tetragonal (P42/nmc) Hf0.5Zr0.5O2 with Gd on 6.25% of the cation sites, Ge on 3.12% of the cation sites and compensating vacancies on 1.56% of the O sites (stress-free, one quasi-random Zr15Hf14Gd2GeO63 cell) was studied in DFT-PBEsol (remark: the same calculation in r2SCAN+rVV10 missed its lab check), where its one third of the trace of the static dielectric tensor at fixed strain equals 37.6, its minimum principal value of the static relative permittivity tensor at fixed strain equals 22.4, its median principal value of the static relative permittivity tensor, constant strain equals 42.6 and its highest principal static relative permittivity at constant strain equals 47.9.
the reaction Ti(N(CH3)2)3(Cp)* → Ti(cyclo[CCHCHCHCH])(N(CH3)2)3* + H* on Si-terminated C54-TiSi2(111) precovered with 17.6 Ti per nm² (1.82 nm² cell) was studied in harmonic transition-state theory on r²SCAN+rVV10//rev-vdW-DF2 (remark: the same calculation in rev-vdW-DF2 missed its lab check on clean surfaces' barriers; the program warned about an electronic state; an adsorbed state may be short-lived; may be too fast, as any rise to the separated fragments isn't counted), where its log10(k_f/s⁻¹) at 200 °C equals 13.0, its log10(k_f/s⁻¹) at 300 °C equals 13.1 and its log10(k_f/s⁻¹) at 400 °C equals 13.1.
Within DFT-r2SCAN, an In atom (with a share of the trapped electrons; neighbours O at 2.08, 2.10, 2.13 and 2.30 Å; nearest metal In at 2.94 Å; 3.59 Å from the defect) at interstitial H (charge -1; as a hydroxyl; nearest metals Zn at 2.3 Å, Zn at 2.4 Å, In at 2.5 Å, Zn at 2.7 Å and Ga at 2.8 Å) in a-InGaZnO (In:Ga:Zn = 5:1:3) (remark: a learned potential made the glass; the structure isn't a minimum in HSE06; it may ionize in a larger cell; metals trap two of the electrons, and in HSE06 such forms are almost never as stable as charge +1; includes a lasting rearrangement of the glass) is found to have a number of s electrons gained within the atom's sphere on introducing the defect of 0.10.
Within optB88-vdW//rev-vdW-DF2, the reaction MoCp2Cl2(g) + 2 Al(CH3)3(g) → Mo(s) + 2 Al(CH3)2Cl(g) + 2 CpH(g) + 1/2 CH3CCH(g) + 1/2 CH4(g) (remark: this method missed its lab check, putting depositions too far uphill) is found to have an electronic reaction energy ΔE_r of -0.07 eV, a reaction Gibbs energy at 200 °C with all gaseous species at partial pressures of 1 bar of -1.69 eV, a reaction Gibbs energy at 300 °C with all gaseous species at partial pressures of 1 bar of -2.01 eV and a reaction Gibbs energy at 400 °C with all gaseous species at partial pressures of 1 bar of -2.31 eV.
The band of the O-H stretch of hydrogen-bonded OH bonded to Si (one mode per cell) at the reacting site before the step O-H* + (O)2MoCl3* → (O)3MoCl2* + HCl (earlier: MoCl5 binds at O-H and loses Cl as HCl, then the grafted group loses Cl as HCl to another O-H) on amorphous SiO2 slab bearing 4.1 OH per square nanometer of surface (supercell cross-section 1.5 nm²) was studied in rev-vdW-DF2 (remark: such values missed their lab check in r2SCAN+rVV10; one small patch, and a learned potential made the glass), where its harmonic frequency ω equals 3461 cm-1.
The reaction N2(g) → N2* (addition to dangling bonds; one N atom bonds to each site) at two top atoms that face each other across a trough (bare Si and bare C) on 4H-SiC(11-20) that is otherwise covered with H (periodic surface cell, 1.07 nm²) was studied in HSE06-D3(BJ)//r²SCAN+rVV10 (remark: not checked against measurements), where its reaction energy relative to the separated reactants equals -0.62 eV.
Within ωB97X-D3(BJ), the product complex of the gas-phase protolysis RuCp2 + HBr → RuCpBr + CpH (total electron spin 0) is found to have a d(H–C) for the bond formed by the reaction of 1.09 Å and a H–C Mayer BO (bond made in the reaction) of 0.94.
Within transition-state theory with Eckart tunneling on ωB97M-V//ωB97X-D3(BJ), gas-phase ligand exchange between Ti(CH3)2I2 and Al(CH3)3 to form Ti(CH3)3I and Al(CH3)2I (remark: not checked against measurements; a lower saddle may exist; part of the path wasn't followed, so the barrier may be higher) is found to have a log₁₀ reaction probability per collision (100 °C, high-pressure limit) of -9.4, a log₁₀ reaction probability per collision (200 °C, high-pressure limit) of -8.7, a log₁₀ reaction probability per collision (300 °C, high-pressure limit) of -8.3 and a log₁₀ reaction probability per collision (400 °C, high-pressure limit) of -7.9.
gaseous SbO2Cl (name: chlorodioxoantimony) was studied in binary-encounter-Bethe (BEB) theory on G0W0 levels//ωB97X-D3(BJ) (remark: not checked against measurements), where its E(σ_max) for electron-impact ionization equals 79 eV.
The band of the O-H stretch of OH bonded to Hf (one mode per cell) at the reacting site before the step O-H* + TaCl5 → O-TaCl4* + HCl on hydroxylated (-111) surface of monoclinic HfO2 with 2.3 terminal OH/nm² and 2.3 bridging OH/nm² (supercell cross-section 1.3 nm²) was studied in rev-vdW-DF2 (remark: not checked against measurements), where its infrared band strength per cell for out-of-plane polarisation equals 12 km/mol.
Within DFT-r2SCAN, Cl trapped at a vacancy of Al in Ti2AlN in P63/mmc (Cl next to 3 Ti) is found to have a nearest Cl–Ti separation of 2.41 Å and an off-center displacement of Cl from the vacancy at the nearest ideal Al site of 0.55 Å.
The (Zr_{Al} + H_{i}) complex in alpha-Al2O3 (defect charge -1, electron spin 1/2, point symmetry ~C1) was studied in DD-PBE0 on HSE06 geometries, where its total aluminum spin population equals 0.04 electrons, its total hydrogen spin population equals 0.05 electrons, its total oxygen spin population equals 0.25 electrons and its total zirconium spin population equals 0.66 electrons.
Within ωB97M-V//ωB97X-D3(BJ), the gas-phase dissociative electron attachment e⁻ + MnCp(CO)(SMe2) → MnCp(SMe2)⁻ (as loosely held pieces) + CO (remark: not checked against measurements) is found to have a 0 K thermochemical threshold energy of 0.33 eV.
Within DFT-r2SCAN, cleavage along a (111) plane decorated with Li interstitials in C in Fd-3m (lithium sheet concentration 4.56/nm², equivalent to 1 in every 4 primitive planar cells, neutral supercell, split at an interlayer distance of 1.54 Å) is found to have a largest local moment μ_max in the unrelaxed, widely separated halves of 0.55 μB.
An O atom (bonded to 2 In and 1 Ga; 3.16 Å from the defect) at an O vacancy holding one H (charge -1; as H on metal; the missing O was bonded to 3 In and 1 Zn; nearest metals In at 2.0 Å, Zn at 2.2 Å, In at 2.3 Å, In at 2.3 Å and Ga at 3.0 Å) in amorphous In-Ga-Zn oxide (In:Ga:Zn = 3:1:1) was studied in HSE06 on r²SCAN geometries (remark: such values missed their lab check; a learned potential made the glass; it may ionize in a larger cell; metals trap two of the electrons, and in HSE06 such forms are almost never as stable as charge +1; includes a lasting rearrangement of the glass), where its electric quadrupole coupling constant C_Q of the O-17 nucleus equals 4.58 MHz.
Within LAK with a full core hole on r²SCAN geometries, an O atom (neighbours Ga at 1.82 Å (which has 4 O), Ga at 1.91 Å (4 O), Ga at 1.92 Å (4 O); 1.72 Å from the defect) at an O vacancy (charge +2; the missing O was bonded to 2 Ga and 1 Zn; nearest metals Ga at 1.8 Å, Zn at 2.3 Å, Ga at 2.4 Å, Ga at 3.1 Å and Ga at 3.1 Å) in amorphous Ga-Zn oxide (Ga:Zn = 2:1) (remark: such values missed their lab check; a learned potential made the glass) is found to have an O K-edge onset energy relative to that of the same atom in the defect-free cell of 0.27 eV and an O K-edge XAS centroid shift vs. the same atom in the defect-free structure of 0.04 eV.
P_{i} migration in Co in P63/mmc (ferromagnetic, along the fastest direction, lying in the (001) plane) was studied in r²SCAN + harmonic transition-state theory on rescaled RPBE geometries and vibrations (remark: not checked against measurements; this functional tends to overestimate metals' moments; most of the impurity would be trapped at vacancies, so a measured diffusivity would be lower), where its log10 of the diffusion coefficient in m²/s at 100 °C equals -10.1, its log10 of the diffusion coefficient in m²/s at 400 °C equals -8.6, its log10 of the diffusion coefficient in m²/s at 800 °C equals -7.8, its effective activation energy of diffusivity, −k_B d(ln D)/d(1/T), at 400 °C equals 0.27 eV and its base-10 logarithm of the Arrhenius prefactor for diffusion in m²/s at 400 °C equals -6.5.
the gas-phase ligand exchange ReCl5 + Al(CH3)3 → Re(CH3)Cl4 + Al(CH3)2Cl was studied in transition-state theory with Eckart tunneling on r²SCAN-D4//ωB97X-D3(BJ) (remark: not checked against measurements; in ωB97M-V at 300 °C it's limited by collisions, so only an upper bound; a far lower saddle may exist; overstated, as the saddle lies below the reactants; a second search found a slower path, over a saddle; strong spin-orbit coupling is left out), where its log₁₀[k_∞(100 °C)/(cm³ molec⁻¹ s⁻¹)] equals -9.5, its log₁₀[k_∞(200 °C)/(cm³ molec⁻¹ s⁻¹)] equals -9.5, its log₁₀[k_∞(300 °C)/(cm³ molec⁻¹ s⁻¹)] equals -9.8 and its log₁₀[k_∞(400 °C)/(cm³ molec⁻¹ s⁻¹)] equals -10.3.
gaseous TeO2Br2 (name: dibromodioxotellurium) was studied in G0W0@ωB97X-D3(BJ)//ωB97X-D3(BJ) (remark: not checked against measurements), where its binding energy of occupied level 14, counted from the highest, with levels of like energy grouped equals 29.2 eV and its binding energy of occupied level 15, counted from the highest, with levels of like energy grouped equals 30.7 eV.
the aqueous oxidation of the Si-Sb bond of SiF3-SbH2 (a cluster model of antimony-doped silicon) by peracetic acid (3 additional explicit water molecules, 1 M etchant, stepwise oxidation) was studied in ωB97M-V/SMD//B3LYP-D4 (remark: this method missed its lab check; the change with temperature is unreliable), where its Gibbs free energy barrier at 80 °C (largest rise from the reactants or any preceding minimum) equals 61.1 kJ/mol and its log₁₀(k_TST/s⁻¹) per bond (80 °C, [etchant] = 1 M) equals 3.8.
Within r²SCAN on HSE06 geometries, the Li_{Zr} defect in m-ZrO2 (charge -2, spin 1/2, about C1 symmetry, nucleus: Li with 5 O at 1.93 to 2.29 Å, part of the defect, 2.18 Å from the atom with the most spin) (remark: this charge is never the stable one) is found to have a ⁷Li isotropic hyperfine coupling constant of -2.66 MHz, a dipolar HFCC A_dip of ⁷Li (A∥ = A_iso + 2A_dip) of 2.01 MHz, a ⁷Li quadrupolar coupling constant C_Q of -0.08 MHz and a Voronoi spin population of the atom of -0.004 electrons.
Within HSEsol, the (Hf_{Ga} + Li_{Ga}) complex in β-Ga2O3 in C2/m (global-minimum configuration found for each charge state) (remark: the supercell may bias an open shell's anisotropy; not checked against measurements) is found to have a dE_f/dε_∥ ((001) biaxial strain, tension positive, charge state +1, E_F = E_VBM) of -195 meV/% and a first derivative of the defect formation energy with respect to tensile strain, [100] uniaxial stress, q = +1, Fermi level pinned at the top of the valence band of -65 meV/%.
Ge-doped GaP (F-43m, 6.25% of P sites substituted, 1.5×10²¹ cm⁻³) (periodic neutral impurities, r2SCAN lattice of the undoped host, spin-orbit coupling neglected) was studied in LAK on r²SCAN geometries (remark: not checked against measurements), where its root-mean-square matrix element for hole scattering by dopants, multiplied by the cell volume, at wavevector transfer 0.81 Å⁻¹ and 0.29 eV from the band edge equals 160 eV Å³.
Vacancy-assisted Pt migration in zirconium boride (ZrB2) in P6/mmm (on the Zr sublattice, in a pair with one Zr vacancy) was studied in RPBE on r²SCAN geometries (remark: the same calculation in r2SCAN missed its lab check; may not be converged with the cell's size; an upper bound), where its diffusion activation energy at constant vacancy concentration equals 3.92 eV.
The (Li_{Be} + H_{i}) complex in wurtzite BeO in P63mc (global-minimum configuration found for each charge state) was studied in DFT-HSE06 (remark: the pair may not be bound; not checked against measurements), where its algebraically smallest eigenvalue of P_ij, the elastic dipole tensor, in the -2 charge state with E_F at the valence-band edge (positive if the crystal expands) equals 10.0 eV, its intermediate principal value of the elastic dipole tensor (positive = expansive) for charge state -2, Fermi level at the VBM equals 21.8 eV and its P_1 in the -2 charge state for E_F = E_v (elastic dipole principal values ordered P_1 ≥ P_2 ≥ P_3, positive for dilatation of the crystal) equals 22.6 eV.
Within rev-vdW-DF2, the conversion of adsorbed dicarbonyl(cyclopentadienyl)ethylruthenium to Ru(C2H4)Cp(CO)2* + H* on Ru(10-15) precovered by 8.9 NH per nm² (cell cross-section 1.69 nm^2) is found to have a r(C···H) of the scissile bond in the transition structure of 1.50 Å, a magnitude of the TS imaginary frequency with the slab atoms held fixed of 714 cm-1, a net charge on the adsorbate at the saddle point (Bader partitioning) of -1.11 e and a ZPE(TS) − ZPE(reactant state) of -0.17 eV.
Within DFT-r2SCAN, an O atom (bonded to 2 Ga; 3.26 Å from the defect) at an O vacancy holding two H (charge +2; as one H on metal and a hydroxyl; the missing O was bonded to 3 Ga; nearest metals Ga at 1.8 Å, Ga at 2.3 Å, Ga at 2.7 Å, Ga at 3.0 Å and Ga at 3.0 Å) in amorphous In-Ga oxide (In:Ga = 1:2) (remark: not checked against measurements; a learned potential made the glass; without the cell's charged background, about 0.2 eV higher per unit of positive charge; with the core hole its sign may differ) is found to have an O 1s binding energy shift in the initial-state approximation, relative to the O mean in the pristine film of -0.89 eV and a ΔE_B(O 1s, initial state) with respect to the same site in the defect-free cell of -0.07 eV.
Within DFT-HSE06, C on N's site next to S on N's site in wurtzite AlN in P63mc (charge +1, spin 1/2, about Cs symmetry, nucleus: N with 4 Al at 1.87 to 1.90 Å, 3.07 Å from the atom with the most spin, mean of 2 alike) is found to have a ¹⁴N principal hyperfine coupling constant (smallest in magnitude) of 2.88 MHz, a ¹⁴N principal hyperfine coupling constant (middle by magnitude) of 2.91 MHz, a ¹⁴N hyperfine A-tensor eigenvalue with the largest absolute value of 9.86 MHz and a core polarisation term of the ¹⁴N isotropic HFCC of -2.14 MHz.
the reaction Ir(CH2CHCH2)(CO)3* + O* → Ir(CH2CHCH2)(CO)2* + CO2* on Ir(211) precovered with 7.7 O per nm² (1.82 nm² cell) was studied in rev-vdW-DF2 (remark: the barrier may be too high, as the path starts above the reactants' lowest state; a lower path, on which other bonds change too, may exist), where its r(Ir···C) of the scissile bond in the transition structure equals 2.10 Å, its C···O distance in the TS geometry (bond making) equals 2.01 Å, its magnitude of the TS imaginary frequency with the slab atoms held fixed equals 315 cm-1, its net charge on the adsorbate at the saddle point (Bader partitioning) equals -0.77 e and its ZPE(TS) − ZPE(reactant state) equals -0.02 eV.
An O atom (bonded to 1 In, 1 Ga and 1 Zn; 3.29 Å from the defect) at an O vacancy with one H 3.6 Å away (charge -1; as H on metal; the missing O was bonded to 2 In, 1 Ga and 1 Zn; the metals nearest to the vacant site are Zn at 1.8 Å, In at 1.8 Å, Zn at 2.5 Å, In at 2.7 Å and In at 3.5 Å) in a-InGaZnO (In:Ga:Zn = 4:1:1) was studied in DFT-r2SCAN (remark: such values missed their lab check; a learned potential made the glass; it may ionize in a larger cell; metals trap two of the electrons, and in HSE06 such forms are almost never as stable as charge +1), where its electric quadrupole coupling constant C_Q of the O-17 nucleus equals 5.86 MHz and its electric field gradient asymmetry parameter equals 0.51.
the aqueous cleavage of the Mo-O bond of MoO2(OH)-OMoO2OH (a cluster model of MoO3) by OH⁻ (1 further explicit water, etchant at 1 mol/L, hydrolysis) was studied in LC-ωPBE-D3(BJ)/SMD//B3LYP-D4 (remark: this method missed its lab check; the metal has fewer neighbors than in many solids, so may react far more easily than its film; the metal may hold too few waters; with so few waters the barrier may be far off; ωB97M-V's barriers on metals are below measured ones; forms with a further bridge, which can be much lower, were left out), where its Gibbs free energy barrier at 25 °C (largest rise from the reactants or any preceding minimum) equals 14.3 kJ/mol and its log₁₀(k_TST/s⁻¹) per bond (25 °C, [etchant] = 1 M) equals 10.3.
nitrogen on oxygen's site with extra hydrogen near the interface of amorphous SiO2 on amorphous InGaZnO4, model 2 (z = 1.5 Å into amorphous InGaZnO4, with z = 0 at interface 1) was studied in DFT-HSE06 (remark: one site in one model; the passivant doesn't stay bonded at the defect), where its M_tot (spin) for charge state +5 equals 1 μB and its largest atomic Hirshfeld spin population, on N, charge state +5 equals 0.58 μB.